C4H18Cl6Hg3N2O2S2 in P-1 was studied in r2SCAN+rVV10, where its elastic tensor component C24 equals -5.0 GPa, its elastic tensor component C25 equals -1.0 GPa, its elastic tensor component C26 equals -2.3 GPa, its elastic tensor component C34 equals -1.8 GPa, its elastic tensor component C35 equals 6.7 GPa and its elastic tensor component C36 equals -2.9 GPa.
the La-Mg-Ni-Al compound La2Mg3Ni2Al in Cm, monoclinic was studied in r²SCAN, where its imaginary part of the interband dielectric function at 0.5 eV equals 71, its imaginary part of the interband dielectric function at 0.75 eV equals 44, its imaginary part of the interband dielectric function at 1 eV equals 32, its imaginary part of the interband dielectric function at 1.25 eV equals 24, its imaginary part of the interband dielectric function at 1.5 eV equals 26 and its imaginary part of the interband dielectric function at 2 eV equals 26.
thallium copper sulfide (Tl2Cu2S3) in Pnma, orthorhombic was studied in r²SCAN, where its average electron effective mass equals 0.56 m0.
Within r²SCAN, the Sr-La-In compound SrLaIn2 in P4/mmm, tetragonal is found to have an energy width ΔE of the hyperbolic window of 0.00 eV and an interband ε2 averaged over 800–2500 nm of 22.